First-principles data

When cubic antiperovskite Ca₃AsN is calculated with HSE06+SOC, the Seebeck coefficient S of the undoped material at 900 K is -53 μV K⁻¹. We ran r2SCAN+SOC on stannite-type Cu₂ZnSiSe₄ (remark: The undoped crystal's own electrons and holes change the coefficient by 10 μV/K or more up to 10¹⁸ per cm³ at 900 K, and the second set's often at heavier doping and lower temperature too. Those values hang on the gap, and on giving electrons and holes the same relaxation time. r2SCAN usually makes a gap too narrow. HSE06 gives these bands a gap of 1.50 eV) and found that its Seebeck coefficient S of the undoped material at 600 K is -448 μV K⁻¹ and its Seebeck coefficient S of the undoped material at 900 K is -302 μV K⁻¹.